Simulation summary

One impact of a neutral 15 eV Ar atom on MoS2 in the monolayer limit (incident along the normal, on a line that passes 1.44 Å from S at the top and 1.89 Å from S at the top, slab at 0 K, depths below the host's highest atom, negative above it) was studied in r2SCAN molecular dynamics (remark: one trajectory, not a mean), where its kinetic energy of the projectile (at 70.3 fs) equals 1.47 eV, its kinetic energy of the projectile (at 88.2 fs) equals 4.42 eV, its kinetic energy of the projectile (at 101.4 fs) equals 5.56 eV, its kinetic energy of the projectile (at 113.9 fs) equals 5.77 eV and its kinetic energy of the projectile (at 126.2 fs) equals 5.78 eV. Within r2SCAN molecular dynamics, one impact of a neutral 50 eV Ar atom on rearranged a-Si3N4 slab with NH2 and NH species (incident along the normal, on a line that passes 1.12 Å from N 4.2 Å below the top and 0.41 Å from Si 5.2 Å below the top, slab at 0 K, depths below the host's highest atom, negative above it) (remark: one trajectory, not a mean; a learned potential made the glass) is found to have a kinetic energy of the projectile (at 0.8 fs) of 50.01 eV, a kinetic energy of the projectile (at 5 fs) of 49.95 eV, a kinetic energy of the projectile (at 9.2 fs) of 49.74 eV, a kinetic energy of the projectile (at 13.4 fs) of 49.39 eV, a kinetic energy of the projectile (at 17.6 fs) of 49.00 eV and a kinetic energy of the projectile (at 21.9 fs) of 47.65 eV. One impact of a neutral 8 eV He atom on clean W(100) surface (incident along the normal, on a line that passes 0.53 Å from W at the top and 1.73 Å from W 1.5 Å below the top, slab at 0 K, depths below the host's highest atom, negative above it) was studied in r2SCAN molecular dynamics (remark: one trajectory, not a mean), where its kinetic energy of the projectile (at 20.3 fs) equals 6.81 eV, its kinetic energy of the projectile (at 23.9 fs) equals 7.15 eV, its kinetic energy of the projectile (at 27.4 fs) equals 7.39 eV, its kinetic energy of the projectile (at 30.8 fs) equals 7.50 eV and its kinetic energy of the projectile (at 34.2 fs) equals 7.54 eV. One impact of a neutral 5 eV Cl atom on bare monoclinic HfO2(-111) (incident along the normal, aimed at a point 0.1 Å from the highest Hf atom, on a line that passes 1.69 Å from O at the top and 0.10 Å from Hf 0.9 Å below the top, slab at 0 K, depths below the host's highest atom, negative above it) was studied in r2SCAN molecular dynamics (remark: one trajectory, not a mean), where its kinetic energy of the projectile (at 1.3 fs) equals 5.09 eV, its kinetic energy of the projectile (at 13.2 fs) equals 5.21 eV, its kinetic energy of the projectile (at 24.9 fs) equals 5.54 eV, its kinetic energy of the projectile (at 36.2 fs) equals 5.86 eV, its kinetic energy of the projectile (at 51 fs) equals 0.62 eV and its kinetic energy of the projectile (at 53.2 fs) equals 0.05 eV. Within r2SCAN molecular dynamics, one impact of a neutral 50 eV Ar atom on clean Si(100)-p(2×2) with buckled dimers (incident at 30° from the normal, on a line that passes 0.40 Å from Si 0.7 Å below the top and 1.33 Å from Si 1.4 Å below the top, slab at 0 K, depths below the host's highest atom, negative above it) (remark: one trajectory, not a mean) is found to have a kinetic energy of the projectile (at 0.8 fs) of 50.00 eV, a kinetic energy of the projectile (at 5 fs) of 49.99 eV, a kinetic energy of the projectile (at 9.2 fs) of 49.92 eV, a kinetic energy of the projectile (at 13.4 fs) of 49.45 eV, a kinetic energy of the projectile (at 17.6 fs) of 47.24 eV and a kinetic energy of the projectile (at 22.2 fs) of 30.17 eV. Within r2SCAN molecular dynamics, one impact of a neutral 4 eV Xe atom on clean Pt(111) surface (incident at 45° from the normal, on a line that passes 1.69 Å from Pt at the top and 0.41 Å from Pt at the top, slab at 0 K, depths below the host's highest atom, negative above it) (remark: one trajectory, not a mean) is found to have a kinetic energy of the projectile (at 143 fs) of 2.21 eV, a kinetic energy of the projectile (at 179 fs) of 2.50 eV, a kinetic energy of the projectile (at 245 fs) of 2.88 eV, a kinetic energy of the projectile (at 305 fs) of 2.86 eV, a kinetic energy of the projectile (at 365 fs) of 2.82 eV and a kinetic energy of the projectile (at 425 fs) of 2.78 eV. One impact of a neutral 5 eV Ar atom on graphite (0001) substrate (incident at 45° from the normal, on a line that passes 1.90 Å from C at the top and 0.92 Å from C at the top, slab at 0 K, depths below the host's highest atom, negative above it) was studied in r2SCAN molecular dynamics (remark: the total energy wasn't well conserved; one trajectory, not a mean), where its kinetic energy of the projectile (at 1.3 fs) equals 5.03 eV, its kinetic energy of the projectile (at 15.6 fs) equals 4.91 eV, its kinetic energy of the projectile (at 28.6 fs) equals 4.36 eV, its kinetic energy of the projectile (at 44.2 fs) equals 2.97 eV, its kinetic energy of the projectile (at 46.8 fs) equals 2.76 eV and its kinetic energy of the projectile (at 62.4 fs) equals 2.28 eV.